{"compound": "CsTl₂TaO₄", "space_group": "Cm, #8", "method": "HSE", "mean distance d_avg of the 4 nearest atoms from the Cs site [angstrom]": 3.080}